Simulation summary

r2SCAN+rVV10 gives monoclinic K$_2$Mg$_4$Bi$_2$TeSe(102) in P2$_1$ an ionization potential of 4.02 eV. r2SCAN+rVV10 gives orthorhombic CuInHfSe$_3$ in Cmcm a formation enthalpy of -0.93 eV per atom. r²SCAN gives the (11-24) surface of CaGeSeO6 in P-6c2 an ionization potential of 7.10 eV. HSE06 predicts that trigonal Si(SO$_4$)$_2$ in P$\bar{3}$ has a HSE06 mean in-plane hole mass of 5.18 m_e. r²SCAN predicts that orthorhombic Ni$_2$Al$_3$Ge in Pnma has a magnetic moment of 0.00 Bohr magnetons per atom. r2SCAN+rVV10 predicts that NdInO3 in P63cm (remark: 4f moments left out) has a magnetic moment of 0.00 Bohr magnetons per atom. r²SCAN predicts that rhombohedral Li$_2$TaSbO$_6$ in R$\bar{3}$ has a volume per atom of 10.5 A^3/atom. r²SCAN gives trigonal CaOs$_2$O$_6$ in P$\bar{3}$1m a volume per atom of 12.9 A^3/atom.